First-principles data

Crystal, Space group, Method, Result, observed
Nb2SeF14, P21/c, r²SCAN+rVV10, bulk modulus 12 GPa, -
Bi₁₆Mg₇O₄₈Tl, Fmmm, DFT (PBEsol), calculated band gap 0.00 eV, -
tetrasodium orthosilicate, P1̄, r²SCAN+rVV10, density 2.72 g/cm³; energy above competing phases -73 meV/atom; cohesive energy 4.61 eV/atom, density = 2.5 g/cm³
BeW₂, I4/mcm, r2SCAN meta-GGA, density 16.00 g/cm³; cohesive energy 6.68 eV/atom; states at Fermi level 0.305 per eV per atom, -
Al₂LiPd, Fm3̄m, "RPA on RPBE's orbitals, for r²SCAN's lowest face", surface energy by the RPA 1.30 J/m², -
Na2Ca3Si3O10, C2/c, r2SCAN meta-GGA, density 2.89 g/cm³; energy above competing phases -11 meV/atom; cohesive energy 5.89 eV/atom, -
C₃HfTi₅, C2/m, r2SCAN meta-GGA, bulk modulus 190 GPa, -
calcium tellurite, P2₁, "r²SCAN+U, scaled to measurement", energy of Mn²⁺'s emission from r2SCAN+U 1.85 eV, -